formula, symmetry, case, functional, result
HgAl2S4, Fd-3m, interstitial H, "r2SCAN, against HSE06's band edges", acceptor charge transition level referenced to the VBM 2.37 eV
orthorhombic BeS2Zn, Pmc2_1, phosphorus on the sulfur site (P_S), "r2SCAN, against HSE06's band edges", acceptor charge transition level referenced to the VBM 1.12 eV; depth of the defect's deepest level from the nearer band edge 1.12 eV
tetragonal silver bismuth tungstate, I-4, niobium on the tungsten site (Nb_W), "r2SCAN, against HSE06's band edges", acceptor charge transition level referenced to the VBM 0.79 eV; depth of the defect's deepest level from the nearer band edge 0.79 eV
AgMgVO4, Pnma, Li on Mg's site, "r2SCAN, against HSE06's band edges", acceptor charge transition level referenced to the VBM 0.77 eV; depth of the defect's deepest level from the nearer band edge 0.77 eV
monoclinic AlInS3, C2/m, phosphorus on the sulfur site (P_S), "r2SCAN, against HSE06's band edges", acceptor charge transition level referenced to the VBM 0.64 eV; depth of the defect's deepest level from the nearer band edge 0.64 eV
CuZn2AlTe4, Pnma, Sb on Te's site, "r2SCAN+rVV10, against HSE06's band edges", acceptor charge transition level referenced to the VBM 0.38 eV; depth of the defect's deepest level from the nearer band edge 0.38 eV; defect capture barrier Eb (classical) 4.86 eV
monoclinic Nb2O13Pb3Ta2, Cm, thallium on the lead site (Tl_Pb), "r2SCAN, against HSE06's band edges", acceptor charge transition level referenced to the VBM 1.26 eV; depth of the defect's deepest level from the nearer band edge 1.26 eV